Calculated properties

PdRu5Sc6 in #71 by r²SCAN -> CIELAB lightness L* 71, redness (a*) -1, CIELAB b* (+ yellow, − blue) 4, colour coordinate C* (CIELAB) 4
Cr5V6Ge in #71 by r²SCAN -> shortest V–Cr distance 2.51 angstrom, shortest V–Ge distance 2.60 angstrom
FeSeBr7 in Pc by r²SCAN+U+rVV10 -> shear modulus G 4.3 GPa, Young's modulus 11.4 GPa, ν 0.33, density ρ 3.82 g/cm^3, bulk modulus under hydrostatic loading 10.9 GPa, universal elastic anisotropy index 1.7
CdCu2I3Br in #8 by r²SCAN+rVV10 -> electron effective mass 0.26 m_e
TaS2 in R-3m by r²SCAN+rVV10 -> shear modulus G 27.8 GPa, Young's modulus 70.0 GPa, ν 0.26, density ρ 6.83 g/cm^3, bulk modulus under hydrostatic loading 38.9 GPa, universal elastic anisotropy index 8.3 [experiment: TaS2 (hexagonal, P63/mmc): density 6.86 g/cm³]
Co4TiMg in #216 by r²SCAN -> reflectance dip wavelength 520 nm, R_min at the reflectivity dip 55 %
C20H14N6PdS4 in #2 by r²SCAN+rVV10 -> C44 5.9 GPa, C55 8.4 GPa, C66 6.1 GPa, C14 -1.0 GPa, C15 3.3 GPa, C16 -5.6 GPa
LiRhZnSn in F-43m, 119Sn Mössbauer spectrum by r²SCAN -> Sn isomer shift relative to CaSnO3 or SnO2 1.56 mm/s, ΔEQ(Sn) 0.00 mm/s